Compound & Functional & Remark & Activation energy from the adsorbed reactant [eV] \\
\hline
decomposition step of surface-bound cyclic C(CHCH)CHCHCHCHCH to cyclic C(CHC)CHCHCHCHCH plus adsorbed H on Ru(0001) & optB88-vdW//rev-vdW-DF2 & the same calculation in rev-vdW-DF2 missed its lab check & 0.39 \\
surface reaction CH3CH(CH3)NCHCNC(CH3)CH3_ads → CH3CH(CH3)NCHCNC(CH2)CH3_ads + H_ads on single-crystal Ni(111) & r2SCAN+rVV10//rev-vdW-DF2 & the same calculation in rev-vdW-DF2 missed its lab check & 0.81 \\